one HF molecule on free-standing graphene with a divacancy, dissociated and chemisorbed
functional: r2SCAN+rVV10
remark: bonds of the sheet break open; one such state, which may not be the lowest
d(COM–sheet mid-plane): 1.24 angstrom
in-plane separation between the molecular center of mass (COM) and the center of the defect: 1.00 angstrom
Bader charge of the molecule's atoms together: -0.59 e
minimum distance between H of the molecule and C of the sheet: 1.08 angstrom
minimum distance between F of the molecule and C of the sheet: 1.36 angstrom
F-H distance between the molecule's formerly bonded atoms: 2.186 Å

one HF molecule on a suspended pristine bilayer of hexagonal SiO2, at the transition state for passing through
functional: r2SCAN+rVV10
d(COM–sheet mid-plane): 2.31 angstrom
angle between the line from the molecule's F to its H and the normal that points away from the sheet: 74 degrees
atoms-in-molecules (AIM) net charge of the molecule: -0.04 e
minimum distance between H of the molecule and O of the sheet: 1.73 angstrom
minimum distance between H of the molecule and Si of the sheet: 2.55 angstrom
F-H bond length in the molecule: 0.944 Å

single H2S molecule on free-standing 1L h-BN with a triangular N-centred four-atom vacancy whose 6 edge atoms are replaced by O, in its physisorption well
functional: r2SCAN+rVV10
d(COM–sheet mid-plane): 2.57 angstrom
in-plane separation between the molecular center of mass (COM) and the center of the defect: 0.42 angstrom
angle between the line from the molecule's S to the mean of its H and the normal that points away from the sheet: 177 degrees
atoms-in-molecules (AIM) net charge of the molecule: 0.00 e
minimum distance between H of the molecule and O of the sheet: 2.32 angstrom
longest S-H bond length in the molecule: 1.344 Å

one H2 molecule on free-standing pristine monolayer 1H-TaS2, dissociated and chemisorbed
functional: rev-vdW-DF2
remark: one such state, which may not be the lowest
d(COM–sheet mid-plane): 0.00 angstrom
Bader charge of the molecule's atoms together: -0.84 e
minimum distance between H of the molecule and Ta of the sheet: 1.89 angstrom
H-H distance between the molecule's formerly bonded atoms: 3.323 Å
maximum displacement d_max of any atom in the sheet: 0.07 angstrom
total spin magnetic moment: 0.00 Bohr magnetons